We ran DFT-HSE06 on a Fe-for-B substitution in zinc-blende BN (charge -1, spin 2, about D2d symmetry, nucleus: B with 4 N at 1.51 to 1.59 Å, 2.59 Å from the atom with the most spin, mean of 4 alike) (remark: in a test radical the isotropic part was over 25% off the all-electron value) and found that its isotropic ¹¹B hyperfine coupling constant is 2.66 MHz and its ¹¹B anisotropic hyperfine constant b (A∥ = a + 2b) is 1.28 MHz.